Calculated properties

compound & symmetry & case & method & remark & result \\
\hline
amorphous In-Zn-O with In:Zn = 1:1 & - & Zn atom (bonded to 5 O; to 4 O without the defect; 3.12 Å from the defect) at an O vacancy with one H 4.6 Å away (charge -1; as H on metal; the missing O was bonded to 3 In and 1 Zn; the metals nearest to the vacant site are In at 1.7 Å, In at 2.3 Å, In at 2.5 Å, In at 2.5 Å and Zn at 3.5 Å) & r²SCAN & such values missed their lab check; a learned potential made the glass; it may ionize in a larger cell; metals trap two of the electrons, and in HSE06 such forms are almost never as stable as charge +1 & nuclear quadrupole coupling constant C_Q of ⁶⁷Zn -18.5 MHz; quadrupolar asymmetry 0.55 \\
zircon-type ZrSiO4 & - & fluorine substitutional on oxygen adjacent to the zirconium vacancy, global-minimum configuration found for each charge state & HSE06 & not checked against measurements & (-1/-3) charge transition level above the VBM at -1.5% hydrostatic volume change 1.941 eV; (-1/-3) charge transition level above the VBM at +1.5% hydrostatic volume change 1.837 eV; Fermi level above EV at which the stable charge state changes between -1 and -3, with -2% biaxial strain in the (001) plane 1.976 eV; Fermi level above EV at which the stable charge state changes between -1 and -3, with +2% biaxial strain in the (001) plane 1.825 eV; ε(-1/-3) − E_VBM for the lowest-energy orientation under [100] uniaxial stress at -1% strain 1.931 eV; ε(-1/-3) − E_VBM for the lowest-energy orientation under [100] uniaxial stress at +1% strain 1.894 eV \\
a 4-layer stack of GaS in AbbA BccB CbbC AccA stacking & - & sites lettered from the bottom, anions in capitals & rev-vdW-DF2 with spin-orbit coupling & not checked against measurements & proportion of the conduction-band-edge state localised in layer 1 from the bottom 20 %; proportion of the conduction-band-edge state localised in layer 2 from the bottom 30 %; proportion of the conduction-band-edge state localised in layer 3 from the bottom 30 %; proportion of the conduction-band-edge state localised in layer 4 from the bottom 20 % \\
zinc-blende GaP & F-43m & interstitial K, in the growth that favours it most, with chemical potentials relative to the elements of -0.59 eV for K & r2SCAN with HSE06 band edges & a lower state may be missing; not checked against measurements & E_form at the VBM (q = +1) 3.12 eV; energy of defect formation with the Fermi level at the gap centre 4.25 eV \\
aqueous OH⁻ etching of the Si–Si bond in SiF3-SiH2BH3⁻, a cluster model of B-doped Si & - & 3 additional explicit H₂O, etchant at 1 mol L⁻¹, associative reaction path & DLPNO-CCSD(T)/CBS//B3LYP-D4 plus ωB97M-V/SMD solvation & this method missed its lab check; no saddle was found, so a constrained structure stands in for it; continuum solvation is poor at so high a charge & activation free energy ΔG‡ from the isolated reactants to TS1 at 25 °C (H transfer with formation of the Si-O bond) 41.2 kJ mol⁻¹ \\
CaMgSi2O6 (amorphous) & - & reaction Mg-O + HF → Mg-F + H-O of one molecule with one Mg-O bond, at one 2 Å bond picked for a low transition state, with the attacked Mg bonded to 5 O, and the leaving O to 1 Si, 2 Mg and 1 Ca at angles of 93°, 113° and 118° to the bond & r2SCAN+rVV10 & this method missed its lab check on reaction energies; a learned potential made the glass; other bonds change too; the search is unsure in glasses with a metal; the molecule splits at another bond first; the attacked bond doesn't fully break & ΔrG at 25 °C and gas partial pressures of 1 bar each -1.02 eV; ΔrG at 400 °C and gas partial pressures of 1 bar each -0.43 eV; ΔrG at 900 °C and gas partial pressures of 1 bar each 0.33 eV \\
(-111) facet of HfF4 & - & reaction Hf* + 4 F* + 2 Si(CH3)3(OCH3)(g) → Hf vacancy + HfF2(OCH3)2(g) + 2 SiF(CH3)3(g) at a top Hf atom (originally bonded to 6 F), 1.78 nm² supercell & HSE06-D3(BJ)//r2SCAN+rVV10 & r2SCAN+rVV10 missed its lab check on which materials etch & ΔE_rxn per atom removed (overall reaction) 2.49 eV \\
interstitial N2 in a-InGaZnO with In:Ga:Zn = 1:4:1 & - & sites beside voids, averaged & DD-PBE0 + transition-state theory with r2SCAN prefactors & a learned potential made the glass; not checked against measurements; a lower hop is often missed; one hop doesn't show how mobile it is & log10 k for the minimum-barrier hop of N2 to a new site (k in s⁻¹), q = 0, at 100 °C -13.4; log10 k for the minimum-barrier hop of N2 to a new site (k in s⁻¹), q = 0, at 250 °C -5.9; log10 k for the minimum-barrier hop of N2 to a new site (k in s⁻¹), q = 0, at 400 °C -1.8 \\
Zn-site-doped ZnTe (F-43m) with 2.8×10²⁰ Na atoms per cm³ (1.56% of that sublattice) & - & periodic dopant array, charge state q = 0, cell fixed to the undoped r2SCAN+rVV10 lattice, no SOC & LAK on r2SCAN geometries & not checked against measurements & energy of the VBM above the Fermi level for the undoped host at the same hole concentration, assuming rigid bands 0.102 eV; density of states at the Fermi energy for a rigid-band model of the pristine host with equal hole density 4.2e+21 per eV per cm³ \\
α-gallium(III) nitride & - & strontium substitutional on gallium, charge -1, atom: N with 3 Ga at 1.88 Å and 1 Sr at 2.33 Å, 2.3 Å from the defect & HSE06 ΔSCF on r2SCAN geometries & such values missed their lab check & ΔBE(N 1s) vs. defect-free bulk -1.46 eV \\
amorphous In-Ga-O with In:Ga = 1:2 & - & O atom (neighbours Ga at 1.84 Å (which has 5 O), Ga at 1.93 Å (5 O), Ga at 2.07 Å (5 O)), undefected host, quenched structure no. 1, broadening width 1 eV, energies corrected to reproduce the experimental peak in ZnO & LAK with a full core hole on r2SCAN geometries & such values missed their lab check; a learned potential made the glass & O K-edge onset energy (σ = 0.25 Mb) 532.44 eV; centre of gravity of the oxygen K-edge X-ray absorption spectrum over 528–548 eV 538.73 eV; E_peak (O K-edge XAS, peak 1 of 2) 534.3 eV; O K-edge absorption peak energy (2nd of 2 peaks) 537.0 eV \\
bare bixbyite In2O3(111) & - & F atom (bonded to 2 In of the surface; F-surface In 2.21 to 2.30 Å) of reacted NF3 (split into NO (with O from the slab, on O) and 3 × F (on In)), coverage 0.56 per nm² & HSE06 ΔSCF on r2SCAN+rVV10 geometries & not checked against measurements; other products may be lower & EB(F 1s) − EB(F 1s, F bonded to N in NF3 gas) -5.29 eV \\
Ir(acac)3* → Ir(acac)2* + acac* on Zn-precovered Ir(111) (15.5 Zn/nm²) & - & 1.61 nm² cell, acac: acetylacetonate & rev-vdW-DF2 & this method missed its lab check on clean surfaces' barriers & forward barrier Ea,fwd, referenced to the adsorbed reactant 2.06 eV; TS energy vs. gas-phase reactant 1.55 eV \\
a-SiC:H with 42 at.% H (modeled as Si40C44H60) & - & reaction Si-C + H2S → Si-SH + H-C of one molecule with one Si-C bond, one Si–C bond (1.9 Å, chosen for a low saddle-point energy), Si under attack 4-fold coordinated by C, leaving C 4-fold by Si at 84°, 104° and 136° to the bond & r2SCAN+rVV10 & the glass is a bond-switching model & ZPE correction to the energy of the reactant complex (relative to the isolated molecule and pristine glass) 0.08 eV; zero-point vibrational energy correction to the reaction energy (isolated molecule and bare glass as reactants) 0.17 eV \\
magnesia (MgO) & Fm-3m, No. 225 & hafnium substitutional on magnesium, charge 0, spin 1, about C2h symmetry, nucleus: O with 6 Mg at 2.07 to 2.11 Å, 4.74 Å from the atom with the most spin, mean of 4 alike & HSE06 & - & oxygen-17 hyperfine interaction tensor eigenvalue closest to zero -4.06 MHz; intermediate-magnitude principal value of the ¹⁷O hyperfine tensor -4.07 MHz; largest-magnitude principal value of the ¹⁷O hyperfine tensor -4.49 MHz; core contribution to the ¹⁷O Fermi contact term -0.04 MHz \\
amorphous tin zinc oxide (Sn:Zn = 1:2 in atomic ratio) with interstitial hydrogen & - & - & HSE06 & a learned potential made the glass; not checked against measurements; leaves out levels buried in the valence band; some of its traps are shallow in r2SCAN, and may ionise in a larger cell & σ over sites of the occupied KS defect-level energy (q = -1, OH beside two trapped electrons) 0.37 eV \\
TiTaN2 & I41/amd, No. 141 & beryllium substitutional on nitrogen, alloy with ordered site occupancies & r²SCAN & - & Be Bader charge 0.06 e; local magnetic moment on Be 0 Bohr magnetons; V_rel 6.0 Å3; d_min(Be-Ti) 2.14 Å; d_min(Be-Ta) 2.17 Å \\
amorphous In-Ga-Zn oxide (In:Ga:Zn = 2:3:1) & - & O atom (neighbours Ga at 1.85 Å (which has 4 O), Zn at 1.98 Å (5 O), In at 2.07 Å (4 O)), defect-free, quenched sample 2, 1 eV broadening, energy scale calibrated to ZnO's measured peak & LAK with a full core hole on r2SCAN geometries & such values missed their lab check; a learned potential made the glass & O K-edge onset energy (σ = 0.25 Mb) 532.19 eV; centre of gravity of the oxygen K-edge X-ray absorption spectrum over 528–548 eV 538.31 eV; E_peak (O K-edge XAS, peak 1 of 3) 533.8 eV; O K-edge absorption peak energy (2nd of 3 peaks) 537.6 eV; O K-edge XAS peak energy E_peak (3rd of 3) 542.1 eV \\
alpha-aluminum oxide & R-3c, No. 167 & carbon substitutional on aluminum adjacent to a fluorine substitutional on oxygen, charge +1, spin 1/2, about C1 symmetry, nucleus: Al with 6 O at 1.77 to 2.15 Å, 3.12 Å from the atom with the most spin & DD-PBE0 on HSE06 geometries & the isotropic part lacks core polarization & ²⁷Al isotropic hyperfine coupling constant 13.9 MHz; ²⁷Al anisotropic hyperfine constant b (A∥ = a + 2b) 1.41 MHz \\
monoclinic zirconium dioxide & P21/c, No. 14 & niobium substitutional on zirconium adjacent to a silicon substitutional on zirconium, charge +1, atom: O with 1 Si at 1.69 Å and 3 Zr at 2.41 to 2.84 Å, 1.7 Å from the defect & HSE06 ΔSCF on r2SCAN geometries & such values missed their lab check & O 1s core-level shift relative to the same site in the perfect crystal 0.53 eV; O 1s XPS chemical shift vs. the mean of all oxygen sites in the defect-free crystal 0.78 eV \\
polar orthorhombic (Pca21) HfO2 with Y on 6.25% of the cation sites and compensating vacancies on 1.56% of the O sites, with the dopants filling adjacent cation planes in turn, normal to the polar phase's c axis & - & stress-free, Hf30Y2O63 cell, uniform polarization reversal through the tetragonal structure & PBEsol & the same calculation in r2SCAN+rVV10 missed its lab check; real films switch at far lower fields & intrinsic coercive field from max. dE/dP along the path, forward switching 14.8 MV/cm; intrinsic switching field from the maximum slope of the energy path, backward 13.3 MV/cm \\
platinum dialuminide (PtAl2) & Fm-3m, No. 225 & copper diffusion by exchange with a vacancy, replacing aluminum, with an aluminum-site vacancy as its partner & PBEsol on r2SCAN geometries & the same calculation in r2SCAN missed its lab check & Q at fixed vacancy concentration 0.89 eV \\
gas-phase formation of AlF3 and CH4 from Al(CH3)F2 and HF by protonolysis & - & - & PBE0-D3(BJ)//ωB97X-D3(BJ) & - & 298 K reaction enthalpy -152.4 kJ mol⁻¹ \\
wurtzite aluminum nitride & P63mc, No. 186 & hafnium substitutional on aluminum adjacent to a titanium substitutional on aluminum, charge 0, spin 1, about C1 symmetry, nucleus: Al with 4 N at 1.87 to 1.90 Å, 5.32 Å from the atom with the most spin & r2SCAN on HSE06 geometries & the isotropic part lacks core polarization & ²⁷Al isotropic hyperfine coupling constant 10.9 MHz; ²⁷Al anisotropic hyperfine constant b (A∥ = a + 2b) 0.67 MHz \\
an extra Cl atom in amorphous Ta50N32O18 & - & in one cell, at the highest saddle of the easiest endless path, with nearby atoms Ta 2.30, Ta 2.33, Ta 2.45, N 2.48, N 2.62, Ta 2.65, Ta 2.90 Å away, without zero-point energy & RPBE on rescaled r2SCAN geometries & not checked against measurements; a cell of the glass isn't fully settled; the settled glass's own saddles weren't calculated, which makes the barrier unsure; a most stable site has a host atom moved to another place, and a lower one may have been missed; an unconverged hop may be higher; for H in metallic glasses such barriers are mostly above the measured ones; a learned potential made the glass & diffusion activation energy 4.61 eV \\
isolated Ag_ad on Ru(0001) (biaxial tension, ε = 1.5%) & - & - & PBEsol & the same calculation in r2SCAN+rVV10 missed its lab check on metal adatoms & adsorption energy relative to the free atom (negative = bound) -2.975 eV \\
monoclinic hafnia & - & niobium substitutional on hafnium adjacent to an interstitial hydrogen atom, charge -1, spin 1/2, about C1 symmetry, nucleus: Hf with 7 O at 2.01 to 2.27 Å, 3.9 Å from the atom with the most spin & r2SCAN on HSE06 geometries & hardly checked against measurements for such a metal; the isotropic part lacks core polarization & isotropic hyperfine coupling constant of ¹⁷⁷Hf 5.66 MHz; ¹⁷⁷Hf anisotropic hyperfine parameter b (A∥ = a + 2b) 0.35 MHz \\
Cu(acac)2 adsorbed on Al-terminated θ-CuAl2(001) precovered with 16.4 H per nm² & - & 1.83 nm² cell, acac: acetylacetonate & rev-vdW-DF2 & this method missed its lab check on clean surfaces; the surface itself rearranges; the layer rearranges into a higher form than its reference, and a lower one may exist; it may split as it lands; may include a further rebuilding of the surface; the clean surface was searched harder than the layer; it binds differently on the clean surface & weakening of adsorption relative to the clean surface (positive if weaker) 0.44 eV \\
individual In atom on the (211) surface of W & - & - & RPBE & the same calculation in r2SCAN+rVV10 missed its lab check on metal adatoms & adsorption energy relative to the free atom (negative = bound) -3.099 eV \\
Mn-for-Ni substitution at the NiAl(110)‖bcc-Ta(110) coincidence interface & - & substitution at the Ni site under greatest compression, one solute per 0.70 nm², 2:3 surface-cell ratio, relative rotation 0°, Ta under 0.1% and 0.1% strain & r²SCAN & not checked against measurements; an idealized interface, with no sites tried inside the Ta & segregation energy from substitutional solution in the NiAl bulk (negative when the solute is bound) -0.01 eV \\
reaction Al(CH3)* → Al* + CH3* on Al-terminated NiAl(100) & - & - & rev-vdW-DF2 & this method puts whole depositions too far uphill & ΔE_rxn (species adsorbed separately) -0.22 eV \\
one In adatom at the triangular-microfaceted B step of the Cu(111) surface & - & - & RPBE & the same calculation in r2SCAN+rVV10 missed its lab check on metal adatoms & adatom binding energy at the foot of the step, relative to the free atom (negative if bound) -2.540 eV \\